| crystal | space group | system | functional | remark | result |
|---|---|---|---|---|---|
| K4H2ClBr | P2/m, No. 10 | -1.5% biaxial strain in the (001) plane | PBEsol+D3 | - | energy relative to the unstrained cell 0.973 meV/atom; mean in-plane stress, positive in tension -0.385 GPa |
| Mg2Ga3AlO8 | R3m, No. 160 | -1.5% biaxial strain in the (0001) plane | PET-OMAD-S (machine-learned potential) | - | energy relative to the unstrained cell 5.416 meV/atom; mean in-plane stress, positive in tension -5.764 GPa |
| AlP | P42/mnm, No. 136 | -3% biaxial strain in the (100) plane | SG4 | - | energy relative to the unstrained cell 8.344 meV/atom; mean in-plane stress, positive in tension -2.080 GPa |
| Y3ScO6 | R-3, No. 148 | +2% uniaxial strain along [11-20], other dimensions held | MACE-MPA-0 (machine-learned potential) | - | energy relative to the unstrained cell 4.222 meV/atom; uniaxial stress, positive in tension 4.614 GPa |
| LaCuSi | P63/mmc, No. 194 | -3% uniaxial strain along [11-20] | PET-OMat-S (machine-learned potential) | - | energy relative to the unstrained cell 6.566 meV/atom; uniaxial stress, positive in tension -2.978 GPa |
| hexagonal diamond Si | P63/mmc | +1.5% biaxial strain in the (0001) plane | r²SCAN | - | energy relative to the unstrained cell 6.652 meV/atom; mean in-plane stress, positive in tension 3.449 GPa |
| Ga3AlAs2Sb2 | R3m | -1% uniaxial strain along [1-100] | GGA-PBEsol | - | energy relative to the unstrained cell 0.537 meV/atom; uniaxial stress, positive in tension -0.722 GPa |
| CaLaPd2As2 | P-3m1, No. 164 | +3.6% uniaxial strain along [11-20] | GGA-PBEsol | doubtful | energy relative to the unstrained cell 8.464 meV/atom |
| MgScNO | P4/mmm | +2.4% uniaxial strain along [001] | PET-MAD-S 1.6 (machine-learned potential) | - | energy relative to the unstrained cell 5.034 meV/atom; uniaxial stress, positive in tension 6.239 GPa |
| SrCu3O4 | Cmmm | -0.5% uniaxial strain along [010] | MACE-MPA-0 (machine-learned potential) | - | energy relative to the unstrained cell 0.242 meV/atom; uniaxial stress, positive in tension -1.122 GPa |
| Sr2HfPtO6 | C2/m | +3% biaxial strain in the (001) plane, other dimensions held | r²SCAN | - | energy relative to the unstrained cell 27.07 meV/atom; mean in-plane stress, positive in tension 10.47 GPa |
| Ti2GaGe3 | Amm2, No. 38 | +2.4% biaxial strain in the (001) plane | HSE | - | energy relative to the unstrained cell 15.96 meV/atom; mean in-plane stress, positive in tension 6.510 GPa |
| CuAu-ordered InGaP2 | - | -1% uniaxial strain along [001] | rVV10 | - | energy relative to the unstrained cell 0.526 meV/atom; uniaxial stress, positive in tension -0.679 GPa |
| InAl3Sb4 | I-42m | +2% biaxial strain in the (100) plane | PET-OMAD-S (machine-learned potential) | - | energy relative to the unstrained cell 5.073 meV/atom; mean in-plane stress, positive in tension 1.323 GPa |
| Cu2ZnSiS4 | Pmn21, No. 31 | +0.75% uniaxial strain along [001] | PET-MAD-S 1.6 (machine-learned potential) | - | energy relative to the unstrained cell 0.456 meV/atom; uniaxial stress, positive in tension 1.067 GPa |
| Rb2TeO2F4 | I4/m, No. 87 | -0.8% uniaxial strain along [001] | GGA-PBEsol | - | energy relative to the unstrained cell 0.073 meV/atom; uniaxial stress, positive in tension -0.147 GPa |
| InGaS2Se | Cm, No. 8 | +1.5% biaxial strain in the (001) plane | r²SCAN | - | energy relative to the unstrained cell 2.218 meV/atom; mean in-plane stress, positive in tension 0.920 GPa |
| Al3GaSb2Bi2 | Fmm2 | -1% uniaxial strain along [010] | PET-OMat-S (machine-learned potential) | - | energy relative to the unstrained cell 0.703 meV/atom; uniaxial stress, positive in tension -0.702 GPa |
| In3Ga2As4Sb | R3m | +2% biaxial strain in the (0001) plane | rVV10 | - | energy relative to the unstrained cell 6.654 meV/atom; mean in-plane stress, positive in tension 1.793 GPa |
| spinel ZnGa2O4 | - | -1% uniaxial strain along [111] | r2SCAN+D3(BJ)-ATM | - | energy relative to the unstrained cell 0.957 meV/atom; uniaxial stress, positive in tension -2.978 GPa |
| tetragonal GeO2 | - | +0.8% uniaxial strain along [001] | r²SCAN | - | energy relative to the unstrained cell 0.784 meV/atom; uniaxial stress, positive in tension 3.600 GPa |
| Ta2Co | I4/mcm, No. 140 | -2% biaxial strain in the (110) plane | EAM (force field) | - | energy relative to the unstrained cell 10.38 meV/atom; mean in-plane stress, positive in tension -5.426 GPa |
| In2AlBAs4 | Amm2, No. 38 | +1.5% biaxial strain in the (001) plane | r²SCAN | - | energy relative to the unstrained cell 3.393 meV/atom; mean in-plane stress, positive in tension 1.545 GPa |
| ScAlN2 | I41/amd, No. 141 | -1.5% biaxial strain in the (110) plane | r2SCAN+rVV10 | - | energy relative to the unstrained cell 8.590 meV/atom; mean in-plane stress, positive in tension -9.099 GPa |
| berndtite (SnS2) | P-3m1, No. 164 | +1.6% biaxial strain in the (10-10) plane, other dimensions held | r2SCAN+rVV10 | - | energy relative to the unstrained cell 3.067 meV/atom; mean in-plane stress, positive in tension 1.390 GPa |
| Pd2Tl3 | P-3m1, No. 164 | -1.6% biaxial strain in the (10-10) plane | PET-OMat-S (machine-learned potential) | - | energy relative to the unstrained cell 2.597 meV/atom; mean in-plane stress, positive in tension -1.188 GPa |
| K2BaSnI6 | R3, No. 146 | -1.6% uniaxial strain along [11-20] | MACE-MPA-0 (machine-learned potential) | - | energy relative to the unstrained cell 0.408 meV/atom; uniaxial stress, positive in tension -0.157 GPa |
| InGa4P3As2 | R3m, No. 160 | +1% uniaxial strain along [11-20] | r²SCAN | - | energy relative to the unstrained cell 0.836 meV/atom; uniaxial stress, positive in tension 1.193 GPa |
| Cs2NaRhF6 | Fm-3m | +4.5% biaxial strain in the (001) plane | r²SCAN | - | energy relative to the unstrained cell 12.47 meV/atom; mean in-plane stress, positive in tension 2.414 GPa |
| Cs4TlCl5 | I4, No. 79 | -2.4% uniaxial strain along [100] | GGA-PBEsol | - | energy relative to the unstrained cell 1.535 meV/atom; uniaxial stress, positive in tension -0.522 GPa |
| FeAl | Imma, No. 74 | +1% biaxial strain in the (001) plane | PET-OMat-S (machine-learned potential) | - | energy relative to the unstrained cell 1.758 meV/atom; mean in-plane stress, positive in tension 2.257 GPa |
| V2S5 | P21/m, No. 11 | -0.5% biaxial strain in the (001) plane | r2SCAN+rVV10 | - | energy relative to the unstrained cell 0.377 meV/atom; mean in-plane stress, positive in tension -0.607 GPa |